{"formula": "TiS2", "case": "sheet, on the lattice of TiSe2", "xc": "DFT-PBEsol", "EA [eV]": 5.7}
{"formula": "HfZrSe4", "case": "two-dimensional (2D) nanosheet, under an in-plane biaxial strain of +1%", "xc": "DFT-PBE", "EA [eV]": 5.0}
{"formula": "VReS2Se2", "case": "two-dimensional (2D) nanosheet", "xc": "DFT (LDA)", "remark": "doubtful", "EA [eV]": 4.6}
{"formula": "ZrSSe", "case": "sheet, +0.5% biaxial strain in its plane", "xc": "DFT-PBE", "remark": "doubtful", "EA [eV]": 5.2}
{"formula": "MgCdCl4", "case": "two-dimensional (2D) nanosheet, uniaxial strain εyy = +4%, y in-plane and ⊥ shortest lattice vector", "xc": "DFT (LDA)", "EA [eV]": 4.2}
{"formula": "BiInS3", "case": "two-dimensional (2D) nanosheet", "xc": "DFT-PBEsol", "remark": "doubtful", "EA [eV]": 4.8}
{"formula": "ZnO", "case": "two-dimensional (2D) nanosheet", "xc": "DFT-PBEsol", "EA [eV]": 3.5}
{"formula": "Ga3Te2Se", "case": "two-dimensional (2D) nanosheet, under an in-plane biaxial strain of +1.5%", "xc": "PBE0@PBE", "remark": "doubtful", "EA [eV]": 3.4}
{"formula": "InGaSe2", "case": "two-dimensional (2D) nanosheet, under an in-plane biaxial strain of +4.8%", "xc": "HSE06@PBE", "EA [eV]": 4.7}
{"formula": "SbNbC2", "case": "two-dimensional (2D) nanosheet", "xc": "PBE+SOC", "remark": "doubtful", "EA [eV]": 5.1}
{"formula": "Mo2S3Se", "case": "two-dimensional (2D) nanosheet, under an in-plane biaxial strain of +0.5%", "xc": "vdW-DF-cx", "remark": "doubtful", "EA [eV]": 4.4}
{"formula": "BiSbTe3", "case": "sheet, +1% biaxial strain in its plane", "xc": "HSE06@PBE", "EA [eV]": 4.2}
{"formula": "In2GaSb3Te9", "case": "two-dimensional (2D) nanosheet", "xc": "HSE06@PBE", "remark": "doubtful: the step to a band edge, which was taken from another method's bands, may not hold here", "EA [eV]": 4.5}
{"formula": "NiClI", "case": "two-dimensional (2D) nanosheet, under an in-plane biaxial strain of +1%", "xc": "HSE03", "remark": "doubtful", "EA [eV]": 4.7}
{"formula": "SnPtTe4", "case": "two-dimensional (2D) nanosheet", "xc": "RPBE", "EA [eV]": 4.6}
{"formula": "Cr2I2ClBr3", "case": "two-dimensional (2D) nanosheet, under an in-plane biaxial strain of +1%", "xc": "DFT-PBE", "remark": "doubtful", "EA [eV]": 4.9}
{"formula": "PtSSe", "case": "two-dimensional (2D) nanosheet", "xc": "BLYP", "EA [eV]": 4.2}
{"formula": "HfSSe", "case": "sheet", "xc": "DFT-PBE", "EA [eV]": 5.0}
{"formula": "GaI3", "case": "two-dimensional (2D) nanosheet, constrained to the InI3 lattice", "xc": "DFT-PBE", "EA [eV]": 4.9}
{"formula": "GeSe", "case": "two-dimensional (2D) nanosheet, under an in-plane biaxial strain of +2.25%", "xc": "r2SCAN+rVV10", "EA [eV]": 4.4}
{"formula": "SnO", "case": "sheet", "xc": "rSCAN", "EA [eV]": 2.5}
{"formula": "In5GaTe4Se2", "case": "two-dimensional (2D) nanosheet, under an in-plane biaxial strain of +1%", "xc": "DFT-PBE", "EA [eV]": 4.0}
{"formula": "WSeTe", "case": "two-dimensional (2D) nanosheet", "xc": "HSE06@PBE", "EA [eV]": 3.1}
{"formula": "InS", "case": "two-dimensional (2D) nanosheet, uniaxial strain of -1.2% parallel to the shortest primitive vector", "xc": "DFT-HSE06", "EA [eV]": 4.0}